Computed values

Task: estimate the transition-state theory on optB88-vdW//r²SCAN+rVV10 result for the reaction Ru(EtCp)(dmpd) → Ru(dmpd)* + EtCp* (Ru(EtCp)(dmpd) = (2,4-dimethylpentadienyl)(ethylcyclopentadienyl)ruthenium) at a full inhibitor layer of butylphosphonic acid (bound by BuPO3H2 → PC4H10O3* + ½ H2; 5.6 per nm²) on bare TiN(100) (1.78 nm² cell, gas at 10 Pa) (remark: not checked against measurements; a surface atom is drawn up, over an unknown barrier; from a constrained structure, not a true saddle; its electronic state is in doubt; with estimated vibrations).
Answer: log10 of the rate constant of the reaction from the adsorbed state in s⁻¹ (250 °C) -92.3

Task: estimate the transition-state theory on rev-vdW-DF2//r²SCAN+rVV10 result for the reaction [C5H14NSi]* + Hf(NMe2)4 → NMe2* + [C5H14NSi]Hf(NMe2)3* (Hf(NMe2)4 = tetrakis(dimethylamido)hafnium) at a full inhibitor layer of (dimethylamino)trimethylsilane (bound by SiMe3(NMe2) → SiC5H14N* + ½ H2; 1.9 per nm²) on bare Ru(0001) slab (1.57 nm² supercell, gas pressure 10 Pa) (remark: not checked against measurements; from a constrained structure, not a true saddle; with estimated vibrations).
Answer: log10 of the rate constant of the reaction from the adsorbed state in s⁻¹ (250 °C) -11.0

Task: estimate the transition-state theory on optB88-vdW//r²SCAN+rVV10 result for the reaction CoCp(CO)2 → Co(C5H5)(CO)* + CO (CoCp(CO)2 = dicarbonyl(cyclopentadienyl)cobalt) on non-crystalline Al₂O₃ with 7.2 surface OH groups per square nanometer (1.11 nm² supercell, gas pressure 10 Pa) (remark: r2SCAN+rVV10 missed its lab check on sticking probabilities; includes a surface proton's move; one patch of a glass that a learned potential made; the slab has a lower form; with estimated vibrations).
Answer: log10 of the rate constant of the reaction from the adsorbed state in s⁻¹ (250 °C) -0.8

Task: estimate the transition-state theory on HSE06-D3(BJ)//r²SCAN+rVV10 result for the reaction N-H* + MoCp2H2 → N-MoH(C5H5)2* + H2 (MoCp2H2 = bis(cyclopentadienyl)dihydridomolybdenum) on amorphous Si₃N₄ surface with 4.3 NH₂ nm⁻² and 4.3 NH nm⁻² (1.16 nm² supercell, gas pressure 10 Pa) (remark: r2SCAN+rVV10 missed its lab check on sticking probabilities; its edge-sharing tetrahedra may be unusually reactive; one patch of a glass that a learned potential made; the slab has a lower form; with estimated vibrations).
Answer: log10 of the rate constant of the reaction from the adsorbed state in s⁻¹ (250 °C) -14.0